First-principles data

We ran DFT (PBEsol) on CrB-type VB and found that its shear modulus μ is 247 GPa and its Young modulus is 577 GPa.

We ran DFT (r2SCAN) on Pd2AgAl (P4/mmm) and found that its resistivity ρ at 300 K is 4.7 μΩ·cm.

When orthorhombic LaYO3 (Pnma) is calculated with PBEsol, harmonic, the PBEsol frequency of the lowest zone-center optical mode (imaginary given as negative) is 62 1/cm, the highest Γ-point phonon frequency without LO-TO splitting (PBEsol) is 604 1/cm, the PBEsol frequency of the softest cell-doubling mode (negative values denote imaginary modes) is -28 1/cm, the most negative imaginary-mode wavenumber calculated with the PBEsol functional (0 if none) is -28 1/cm and the ω_max (PBEsol phonons) is 604 1/cm.

We ran DFT (r2SCAN) on HgCrO4 (Cmcm) and found that its total magnetic moment per atom is 0.00 μ_B/atom.

When ordered Hf0.5Ti2.5N2 (C2/m) is calculated with DFT (r2SCAN), the mean atomic volume is 11.8 Å³/atom.

When CsAgSn3 (I4mm) is calculated with Eliashberg theory (on r²SCAN's linear response, with PBEsol's spin-orbit correction), the product λ⟨ω²⟩ of EPC constant and mean square phonon frequency is 64.3 meV² and the logarithmic moment ω_log of the Eliashberg spectral function at the r2SCAN level, after any spin-orbit correction is 8.0 meV.

When tetradymite-type Sb2Te2Se (R-3m) (temperature: 300) is calculated with Boltzmann equation in the hybrid HSE06+D3 (remark: k-mesh untested), the direction-averaged lattice thermal conductivity κ_lat at 300 K from the HSE06 phonon BTE is 2.39 W m⁻¹ K⁻¹, the phonon thermal conductivity κ_ph in the direction where it is lowest, from the Boltzmann equation with HSE06 at 300 K is 0.72 W m⁻¹ K⁻¹ and the ratio of maximum to minimum directional lattice thermal conductivity at 300 K from the Boltzmann transport equation with HSE06 is 4.50.

When Sr3LaFe2Ta2O12 (P1) is calculated with DFT (r2SCAN), the total magnetic moment per atom is 0.00 μ_B/atom.

When YZnPO (P4/nmm) (temperature: 300, mass of: Y, mass: 138.9) is calculated with Boltzmann equation in r²SCAN, with Y's mass set to 138.9, the κ_l,avg (300 K, BTE, r2SCAN, mass of one element modified) is 7.93 W m⁻¹ K⁻¹, the r2SCAN Boltzmann-transport lattice thermal conductivity κ_l along the best-conducting direction at 300 K after mass substitution on one element is 10.10 W m⁻¹ K⁻¹, the lattice thermal conductivity along the least conductive direction at 300 K (BTE, r2SCAN, one element's atomic mass modified) is 3.59 W m⁻¹ K⁻¹, the κ_lat anisotropy ratio (max/min) at 300 K from the r2SCAN phonon BTE with mass substitution on a single element is 2.81, the κ_lat (avg., isotopically pure, 300 K, r2SCAN-BTE, mass of one element modified) is 8.03 W m⁻¹ K⁻¹ and the average frequency-normalised phonon broadening at 300 K from Boltzmann transport in r2SCAN with a modified mass for one element is 1.86 %.

We ran DFT (r2SCAN) on 1T-PtSe2 (P-3m1) (wavelength: 633, thickness: 10) (remark: only rough, in a semimetal) and found that its intermediate principal plasma energy normalized to the largest is 0.81.

We ran DD-r²SCANH with spin-orbit coupling on CaHg2Se2S (Cmc2_1) and found that its DD-r²SCANH E_g(min. direct) − E_g(fundamental) is 0.00 eV.

We ran Boltzmann equation in r²SCAN+rVV10 on AgZn2GaS4 (I-42m) and found that its κ_L,max/κ_L,min at 300 K (r2SCAN, BTE) is 1.17, its worst-direction phonon thermal conductivity k_ph at 300 K (Boltzmann transport, r2SCAN) is 4.09 W m⁻¹ K⁻¹, its r2SCAN+vdW average phonon linewidth-to-frequency ratio at 300 K is 1.5 % and its directionally averaged lattice thermal conductivity κ_L at 300 K from the r2SCAN phonon BTE is 4.55 W m⁻¹ K⁻¹.